Computed values

orthorhombic WNbO$_{4}$ [Cmmm, no. 65] by DFT (LDA) → mean density of states in a window of roughly ±0.2 eV centred on E$_{F}$ 0.484 states/eV per atom
Ba3GeO4 [P4/mmm] by MACE-MPA-0 (machine-learned potential) → elastic stiffness constant C$_{44}$ 30.14 GPa, polycrystalline Poisson's ratio ν (Hill average) 0.270, longitudinal sound velocity v$_{l}$ (polycrystalline) 4.305 km s⁻¹, transverse wave speed c$_{T}$ in a polycrystalline solid 2.418 km s⁻¹, Debye temperature from elastic wave velocities 294.9 K